DFT results

We ran ωB97M-V without VV10//ωB97X-D3(BJ) on gaseous OCH3 (name: methoxy radical) and found that its permanent electric dipole moment is 2.03 D. When gaseous Si(OCH3)2(OC6H5)(CH2CH2CH3) is calculated with ωB97X-D3(BJ), the magnitude of the dipole moment is 0.93 D. We ran ωB97M-V without VV10//ωB97X-D3(BJ) on gaseous TaCl3 (name: tantalum trichloride) (remark: a ground state's spin is unsure; spin-contaminated) and found that its permanent electric dipole moment is 0.23 D. When gaseous Ni(EtCp)(OH) (name: (ethylcyclopentadienyl)(hydroxo)nickel) is calculated with ωB97M-V without VV10//ωB97X-D3(BJ), the permanent electric dipole moment is 2.10 D.